Simulation summary

| Crystal | Space group | Theory | Result |
|---|---|---|---|
| Li4Au2InAl | P-4m2 | DFT (r2SCAN) | average partial charge on lithium by Bader partitioning 0.85 e; average partial charge on gold by Bader partitioning -2.22 e; average partial charge on indium by Bader partitioning -0.19 e; average partial charge on aluminum by Bader partitioning 1.22 e |
| Ga3NiY | I-4m2 | DFT (r2SCAN) | average partial charge on yttrium by Bader partitioning 1.66 e; average partial charge on nickel by Bader partitioning -0.49 e; average partial charge on gallium by Bader partitioning -0.39 e |